Simulation summary

* LuNi4B [P6/mmm], cell and coordinates from the r²SCAN meta-GGA: PBEsol + Boltzmann transport with a constant mean free path (remark: not checked against measurements) [ρ(B) − ρ(0)]/ρ(0) (orbital, B ⊥ J, mean of three axes, Bλ = 100 T nm) 3.0 %, [ρ(B) − ρ(0)]/ρ(0) (orbital, B ⊥ J, mean of three axes, Bλ = 1000 T nm) 60 %, ordinary (orbital) longitudinal magnetoresistance averaged over three axes at a field–mean-free-path product of 100 T nm 1.7 %, ordinary (orbital) longitudinal magnetoresistance averaged over three axes at a field–mean-free-path product of 1000 T nm 29 %